DFT results

Q: What does DFT-HSE06 give for ordered Ti0.5Zr0.5C (R-3m)?
A: The calculated band gap is 0.00 eV.

Q: What does r²SCAN+rVV10 give for CaMnBr5Cl (P1)?
A: The calculated band gap is 0.73 eV.

Task: estimate the DFT-HSE06 result for FrScS2 (P63/mmc) (on the lattice of FrScSe2).
Answer: calculated band gap 2.74 eV

Q: What does DFT-PBEsol give for wolframite-type scandium tantalate?
A: The calculated band gap is 4.14 eV.

Task: estimate the DD-RSH-CAM result for BaCa2S3 (Immm).
Answer: calculated band gap 3.50 eV

Q: What does DFT-HSE06 give for Hf4ZrN4 (I4/m)?
A: The calculated band gap is 0.00 eV.

Task: estimate the TASK result for YSF (yttrium fluorosulfide) (Pnma) ((001) plane strained biaxially by -2%).
Answer: calculated band gap 4.31 eV

Task: estimate the r²SCAN+SOC result for YRu2P2 (I4/mmm).
Answer: calculated band gap 0.00 eV